Compound	Case	Method	Remark	Reaction energy for dissociation at 0 K [eV]
gas-phase dissociation Rh(dmae)⁺ → Rh + dmae⁺ (rearranged)	dmae: 2-dimethylaminoethoxo	ωB97M-V//ωB97X-D3(BJ)	not checked against measurements; a ground state's spin is unsure; an atom's spin-orbit lowering may be too small	1.96
gas-phase dissociation CF2=CFCH=CH2⁺ → CF2CFCHCH⁺ (rearranged) + H	parent molecule: 1,1,2-trifluoro-1,3-butadiene	ωB97M-V//ωB97X-D3(BJ)	not checked against measurements	3.12
gas-phase process AuCl(N2)⁻ → AuCl⁻ + N2 (parent anion made up of loosely bound fragments)	-	ωB97M-V//ωB97X-D3(BJ)	not checked against measurements	0.07
gas-phase dissociation InF3(py)⁻ → InF3⁻ + pyridine	py: pyridine	ωB97M-V//ωB97X-D3(BJ)	not checked against measurements	0.42
the gas-phase dissociation SiMe2(OiPr)⁺ → SiMe2 + OiPr⁺ (rearranged)	-	ωB97M-V//ωB97X-D3(BJ)	not checked against measurements	3.56
gas-phase dissociation AuMe(CO)⁺ → Au(CO)⁺ + CH3	-	ωB97M-V//ωB97X-D3(BJ)	not checked against measurements	1.69
Si2HCl5⁻(g) → Si(SiCl3)Cl2(g) + H⁻(g)	parent molecule: pentachlorodisilane	ωB97M-V//ωB97X-D3(BJ)	not checked against measurements	4.03
removal of one neutral hydrogen atom from gaseous CH2I⁻ to leave CHI⁻	-	ωB97M-V//ωB97X-D3(BJ)	not checked against measurements	3.85
the gas-phase dissociation NiI2⁺ (rearranged) → NiI⁺ + I	-	ωB97M-V//ωB97X-D3(BJ)	not checked against measurements; includes a large, rough spin-orbit shift; a ground state's spin is unsure; the ion may have a lower form	1.34
gas-phase Cl atom loss from CaCl⁺ to form Ca⁺	-	ωB97M-V//ωB97X-D3(BJ)	not checked against measurements	4.32
FeOBr⁻(g) → FeO(g) + Br⁻(g)	-	ωB97M-V//ωB97X-D3(BJ)	not checked against measurements; the double hybrid and the other functionals disagree	2.87
gas-phase dissociation Si(NEt2)2⁺ → Si(NEt2) + NEt2⁺ (rearranged)	-	ωB97M-V//ωB97X-D3(BJ)	not checked against measurements	1.43
the gas-phase dissociation TiF2(NH2)⁻ → TiF(NH2)⁻ + F	-	ωB97M-V//ωB97X-D3(BJ)	not checked against measurements; a ground state's spin is unsure; spin-contaminated	6.29
the gas-phase dissociation AlF3(py)⁻ → AlF3⁻ + pyridine	py: pyridine	ωB97M-V//ωB97X-D3(BJ)	not checked against measurements	2.13
gas-phase dissociation Pd(allyl)F⁺ → Pd(allyl)⁺ + F	-	ωB97M-V//ωB97X-D3(BJ)	not checked against measurements	1.84
loss of Br⁺ from gas-phase TiBr3⁺ leaving neutral TiBr2	-	ωB97M-V//ωB97X-D3(BJ)	not checked against measurements; unsure, as CCSD(T) disagrees	6.31